Q: What does r2SCAN meta-GGA give for substitutional cadmium on the calcium site (Cd_{Ca}) in CaRhGe3 in I4mm (on 1 of 5 sublattice sites)?
A: The N(E) within ~0.4 eV of E_F is 0.356 states/eV per atom.

Task: estimate the r2SCAN-L result for a neutral magnesium vacancy defect (Vac_{Mg}) (site 2 of 2) in CaMg6Y in P-6m2 (48-atom supercell).
Answer: N(E) within ~0.4 eV of E_F 0.693 states/eV per atom

Task: estimate the GGA-PBEsol result for a neutral germanium antisite on the tin site (Ge_{Sn}) (site 2 of 4) in Sn2Ge5 in P1 (28-atom supercell).
Answer: N(E) within ~0.4 eV of E_F 0.080 states/eV per atom

Q: What does HSE06 hybrid DFT give for NiPtBi2O8 in P2/m?
A: The N(E) within ~0.4 eV of E_F is 0.017 states/eV per atom and the largest atomic spin magnetic moment is 1.711 μB.